DFT results

| compound | case | method | remark | conduction band minimum below the vacuum level [eV] |
|---|---|---|---|---|
| WMoSe3Te | two-dimensional structure, uniaxial strain of +1.5% parallel to the shortest primitive vector | rev-vdW-DF2 | doubtful | 4.2 |
| BiSbSe3 | sheet, +2.25% biaxial strain in its plane | DFT-PBEsol | - | 5.4 |
| WSSe | sheet | DFT-PBE | doubtful | 3.3 |
| InS | sheet, +1.5% uniaxial strain in its plane, at right angles to a shortest lattice vector, other dimensions held | DFT-r2SCAN | - | 4.6 |
| AgP2BiSe6 | sheet, +1.5% biaxial strain in its plane | revPBE+D3(BJ) | - | 4.2 |
| In2SeS | sheet, +4.8% uniaxial strain along a shortest lattice vector | HSE06@PBE | doubtful | 4.6 |
| WMoS3Se | two-dimensional structure | DFT (LDA) | doubtful | 4.5 |
| HfSSe | two-dimensional structure, uniaxial strain of +0.8% parallel to the shortest primitive vector | DFT-PBE | - | 5.0 |
| WSeTe | sheet | r2SCAN+D3(BJ) | doubtful | 4.0 |
| FeCl3 | sheet | DFT (LDA) | - | 6.6 |
| ScSbSeTe2 | two-dimensional structure | revPBE | doubtful | 3.4 |
| Bi2Se2Te | two-dimensional structure | DFT (LDA) | - | 5.0 |
| ordered Hf0.5Zr0.5S2 | two-dimensional structure, ε = +3.6% along the shortest lattice translation, zero transverse strain | HSE06@PBE | - | 4.7 |
| Sb2Te3 | two-dimensional structure, both in-plane lattice constants changed by +0.5% | HSE06@PBE | - | 4.0 |
| Al6Se5S | two-dimensional structure, both in-plane lattice constants changed by +2% | LAK | - | 3.6 |
| MoSeTe | sheet, -0.75% biaxial strain in its plane | DFT-PBEsol | doubtful | 4.8 |
| Sn3SO6 | sheet, on the lattice of Pb3SO6 | PBE0@PBE | - | 3.0 |
| ordered PbS0.5Se0.5 | two-dimensional structure, uniaxial strain of +2% in the sheet plane, transverse to the shortest primitive vector, no Poisson relaxation | DFT (LDA) | doubtful | 3.4 |
| ZrSn2S6 | two-dimensional structure, both in-plane lattice constants changed by +1% | LAK | - | 5.6 |
| TiS2 | two-dimensional structure, with the lattice vectors of SnS2 | DFT-r2SCAN | - | 5.8 |
| ordered W0.5Mo0.5Se2 | two-dimensional structure | HSE06@PBE | - | 3.3 |
| SnGeSb4S8 | two-dimensional structure | DFT-PBEsol | doubtful | 6.2 |
| BiScSeTe2 | two-dimensional structure, uniaxial strain of +2.4% parallel to the shortest primitive vector | DFT-PBEsol | - | 4.8 |
| Al4N3Cl3 | two-dimensional structure, with the lattice vectors of Ga4N3Cl3 | HSE06@PBE | doubtful | 3.1 |
| Mg4I5Br3 | sheet | HSE06@PBE | - | 2.4 |
| CdI2 | two-dimensional structure, both in-plane lattice constants changed by +2% | HSEsol | - | 3.6 |
| InSb3S6 | two-dimensional structure | DFT-PBEsol | doubtful | 4.8 |
| ordered MoS1.5Se0.5 | two-dimensional structure, both in-plane lattice constants changed by +2.4% | DFT (LDA) | doubtful | 5.1 |
| SnBiSbTe4 | two-dimensional structure, both in-plane lattice constants changed by -3% | PW91 | - | 4.0 |
| Hf3Se5Te | two-dimensional structure, uniaxial strain of +0.8% parallel to the shortest primitive vector | DFT (LDA) | - | 5.2 |
| SnZnSSe | sheet, +2% uniaxial strain in its plane, at right angles to a shortest lattice vector | LAK | doubtful | 4.4 |
| NiClI | two-dimensional structure, both in-plane lattice constants changed by +0.5% | DFT-PBEsol | doubtful | 5.9 |